Computed values

Crystal & Space group & System & Method & Result \\
\hline
BaKMoO$_{6}$Sc & P6$_{3}$mc, hexagonal & (21-30) facet & r²SCAN & surface formation energy 0.61 J/m^2 \\
CdTi4(AsO4)6 & R-3 & - & r²SCAN & K$_{0}$ 61 GPa \\
Mg9In14GeS32 & Cmm2 & - & HSE & calculated minimum vertical gap between the valence and conduction bands 2.22 eV; calculated band gap including spin-orbit coupling 2.21 eV \\
Zr3Si2 & P4/mbm & (210) surface & r²SCAN & surface formation energy 2.23 J/m^2 \\
SnV2Br6 & P2/m & - & r²SCAN & density 4.21 g/cm³; energy above the convex hull of competing phases 72 meV atom⁻¹; crystal binding energy relative to isolated atoms 3.36 eV atom⁻¹ \\
CaLaScHfO6 & Pc & (001) surface & r²SCAN & surface formation energy 1.40 J/m^2 \\
Zr3Hg2CN & R3m & - & r²SCAN & E$_{f}$ -0.96 eV atom⁻¹ \\
MoN$_{6}$Ti$_{4}$ & C2/m, monoclinic & - & r²SCAN & density 5.59 g/cm³; crystal binding energy relative to isolated atoms 6.35 eV atom⁻¹; density of states at the Fermi energy 0.39 per eV per atom \\
L12 Mn3Sb & Pm-3m & - & r²SCAN & net magnetization 0.80 μB/atom \\
S$_{7}$Sc$_{2}$Si$_{2}$ & P2$_{1}$/c, monoclinic & - & r²SCAN & G 37 GPa; Young's modulus 93 GPa \\
GeInSe & R-3m, rhombohedral & - & HSE & calculated bandgap energy 0.75 eV \\
N$_{6}$Ti$_{5}$ & P-4m2, tetragonal & - & r²SCAN & density 4.58 g/cm³; energy above the convex hull of competing phases 88 meV atom⁻¹; crystal binding energy relative to isolated atoms 6.46 eV atom⁻¹; density of states at the Fermi energy 0.33 per eV per atom \\
LiV3O4 & Cmmm & - & r²SCAN & K$_{0}$ 172 GPa \\
O$_{3}$W & Pbcm, orthorhombic & element: Li & HSE & average binding energy per Li atom in the voids 2.11 eV; average open-circuit voltage (OCV) for Li insertion 2.11 V; volumetric swelling on lithium uptake -1.7 %; calculated bandgap of the Li-filled structure 0.00 eV \\
Ag$_{2}$Eu$_{3}$ & R-3, rhombohedral & - & r²SCAN & density 7.13 g/cm³; energy above the convex hull of competing phases 2 meV atom⁻¹; crystal binding energy relative to isolated atoms 2.71 eV atom⁻¹; density of states at the Fermi energy 0.73 per eV per atom \\
CaMg$_{7}$Ni$_{2}$O$_{10}$ & C2/m, monoclinic & - & r²SCAN+U+rVV10 & volume 9.6 Å3/atom \\